Calculated properties

| crystal | symmetry | theory | ab-plane hole mass [m₀] | hole effective mass along the c axis [m₀] |
|---|---|---|---|---|
| Ba₃PbTa₂O₉ | P3̄m1 | r²SCAN | 0.66 | 0.52 |
| rhombohedral Gd₆UO₁₂ | - | r²SCAN | 3.8 | 16 |